Calculated properties

Q: What does r2SCAN+rVV10//rev-vdW-DF2 give for the reaction Ru(dmbd)(CO)3* → Ru(CH3C(CH2)C(CH2)CH2)(CO)3* + H* on Ru(10-15) precovered with 1.2 dmbd per nm² (1.69 nm² cell, dmbd: 2,3-dimethylbutadiene) (remark: the same calculation in rev-vdW-DF2 missed its lab check on clean surfaces' barriers; an adsorbed state may be short-lived)?
A: The forward activation barrier from the adsorbed reactant is 0.64 eV.

Task: estimate the r²SCAN result for interstitial N at the coincidence interface of tetragonal MoSi2(110) with β-Si3N4(0001) (most stable site, one solute atom per 0.53 nm², matched at 3:1 surface cells, rotated by 29.9°, Si3N4 strained by 3.1% and 2.8%) (remark: an idealized interface, with no sites tried inside the Si3N4).
Answer: Voronoi cell volume of the N solute 9.8 Å^3

Q: What does ωB97M-V//r2SCAN+rVV10 give for the reaction Sc* + 3 F* + 2 PMe3(g) → Sc vacancy + ScF3(PMe3)2(g) at a top Sc atom (originally bonded to 6 F) on six-coordinated surface site of ScF₃(100) (1.62 nm² cell) (remark: not checked against measurements; includes a rearrangement of the surface; the vacancy's form may be peculiar to r2SCAN+rVV10)?
A: The overall reaction energy per atom removed is 2.48 eV.

Q: What does HISS give for an O vacancy with 2 N in place of 2 O beside it near the interface of orthorhombic Hf0.5Zr0.5O2(100) on amorphous SiO2 (0.7 Å into the orthorhombic Hf0.5Zr0.5O2 from interface 1) (remark: one site in one model; a metastable level in HSE06; involves a charge at which two N have bonded as N2 or its anion; includes a wider rearrangement of the stack; its depth differs with its charge; the same calculation in HSE06 missed its lab check)?
A: The defect charge transition energy (+6/+5) above the valence band edge of orthorhombic Hf₀.₅Zr₀.₅O₂ is 2.16 eV.

Task: estimate the HSE06 result for Pd on Ti's site in rutile TiO2 [P42/mnm] (charge +2, spin 1, about Cs symmetry, nucleus: O with 1 Pd at 1.94 Å and 2 Ti at 2.14 to 2.18 Å, with the most spin, mean of 2 alike) (remark: a lower, rearranged state exists).
Answer: p-projected spin magnetization within the atom's PAW sphere 0.684 electrons

Task: estimate the rev-vdW-DF2 result for a parallel bilayer of CdI2-type ZnBr2 on PtSe2 midway between AbC AbC and AbC BcA stacking (sites lettered from the bottom, anions in capitals, strained to a common lattice) (remark: not checked against measurements; sensitive to the choice of valence shells).
Answer: E_rel (reference: AbC AbC stacking) 13.85 meV per unit cell and interlayer separation measured between the facing planes of atoms 3.262 Å

Task: estimate the r²SCAN result for a Zn atom (bonded to 4 O; 2.48 Å from the defect) at interstitial H (charge +1; as a hydroxyl; nearest metals Zn at 2.4 Å, Zn at 2.5 Å, Zn at 2.7 Å, Zn at 2.8 Å and Ga at 3.1 Å) in amorphous 3:1:2 indium-gallium-zinc oxide (remark: such values missed their lab check; a learned potential made the glass).
Answer: ⁶⁷Zn NQCC (C_Q) -34.9 MHz and ηQ 0.89

Q: What does r²SCAN give for an O atom (bonded to 1 Ga and 3 Zn; to 1 Ga and 2 Zn without the defect; 3.69 Å from the defect) at an O vacancy (charge 0; the missing O was bonded to 1 Ga and 3 Zn; nearest metals Ga at 1.4 Å, Zn at 1.7 Å, Zn at 2.0 Å, Zn at 2.3 Å and Zn at 3.4 Å) in amorphous Ga-Zn oxide (Ga:Zn = 1:5) (remark: not checked against measurements; a learned potential made the glass; with the core hole its sign may differ)?
A: The initial-state O 1s core-level shift (CLS) from the mean O binding energy in the defect-free film is -0.01 eV and the initial-state O 1s core-level shift (CLS) from the same atom's binding energy in the pristine structure is 0.21 eV.

Q: What does PBE0-D3(BJ)//ωB97X-D3(BJ) give for the gas-phase dissociative ionization e⁻ + ZrH(iPr)3 → Zr(iPr)3⁺ (rearranged) + H + 2 e⁻ (remark: not checked against measurements)?
A: The 0 K thermochemical threshold energy is 7.86 eV.

Q: What does HSE06 on r2SCAN geometries give for an added Mo atom in a-Y₂O₃ (charge +2, Fermi level at mid-gap, mean over cells' lowest sites) (remark: not checked against measurements; a learned potential made the glass; an electronic state is unsure; the glass settled further in some cells)?
A: The formation energy with μ_Mo set to the energy of an isolated Mo atom is -4.25 eV.

Task: estimate the HSE06 result for the H–Al complex (Hᵢ–Al_Mg) in rock-salt MgO (charge +1, spin 1/2, about Cs symmetry, nucleus: H with 4 Mg at 1.84 to 1.91 Å and 4 O at 1.91 to 1.98 Å, part of the defect and with the most spin) (remark: this charge is never the stable one).
Answer: smallest-magnitude principal value of the ¹H hyperfine tensor 1193 MHz, middle principal ¹H HFC value by magnitude 1193 MHz and ¹H A-tensor principal component of greatest magnitude 1198 MHz

Task: estimate the harmonic transition-state theory on rev-vdW-DF2 result for the reaction CH3OH* → CH3* + OH* on Ir(211) precovered with 1.6 hfac per nm² (1.82 nm² cell, hfac: hexafluoroacetylacetonate) (remark: this method missed its lab check on clean surfaces' barriers; any barrier to entering the layer is left out).
Answer: log10 of the reactive sticking coefficient at 300 °C, neglecting site blocking by the layer -3.6